First-principles data

crystal & space group & method & wavelength (dip in reflectance) [nm] & reflectance (dip in reflectance) [%] \\
\hline
Pd7SbTe2 & I4/mmm & DFT (r2SCAN) & 470 & 35 \\
KCuZrTeS$_{2}$ & Cmcm & r2SCAN+rVV10 & 560 & 30 \\
MgPt$_{5}$Si & P4/mmm & DFT (r2SCAN) & 620 & 56 \\
La$_{3}$Bi$_{2}$Sb & Immm & r2SCAN+rVV10 & 650 & 36 \\
LaSbTe & I4/mmm & r2SCAN+rVV10 & 590 & 23 \\
NbNiRhGa & I$\bar{4}$m2 & DFT (r2SCAN) & 460 & 51 \\
ScMgIn$_{2}$ & Cmcm & DFT (r2SCAN) & 480 & 54 \\
Y$_{6}$BiTe$_{5}$ & C2/m & r2SCAN+rVV10 & 590 & 15 \\
MgAg6Ga4 & P-6m2 & DFT (r2SCAN) & 560 & 63 \\
NiCuZn$_{2}$ & P4/mmm & DFT (r2SCAN) & 660 & 45 \\
Sr$_{2}$Zn$_{3}$Al$_{4}$Ge & P$\bar{4}$m2 & DFT (r2SCAN) & 520 & 54 \\
Sc$_{2}$NiRh & P4/mmm & DFT (r2SCAN) & 500 & 29 \\
MgSn4 & I4/mmm & DFT (r2SCAN) & 440 & 56 \\
ScFe$_{3}$C & Pm$\bar{3}$m & DFT (r2SCAN) & 460 & 39 \\
ScTi$_{2}$ZnC & P4/mmm & DFT (r2SCAN) & 670 & 48 \\
Cs2Lu2Sb2S & I4/mmm & r2SCAN+rVV10 & 390 & 29 \\
AuRh2Te4 & C2/m & DFT (r2SCAN) & 720 & 52 \\
CaAlSn$_{2}$ & I4/mmm & DFT (r2SCAN) & 610 & 50 \\
Sr$_{3}$Au$_{2}$Al$_{7}$ & R$\bar{3}$m & DFT (r2SCAN) & 410 & 53 \\
Ca$_{2}$MgSi$_{2}$ & P4/mbm & DFT (r2SCAN) & 580 & 33 \\
Y6Cu5Ga & Cmmm & DFT (r2SCAN) & 430 & 35 \\
Ba2PdPt4Ga3 & P-4m2 & DFT (r2SCAN) & 490 & 45 \\
V$_{3}$InSb$_{5}$ & P6/mmm & r2SCAN+rVV10 & 530 & 46 \\
CdBi$_{2}$ & Pnnm & r2SCAN+rVV10 & 420 & 56 \\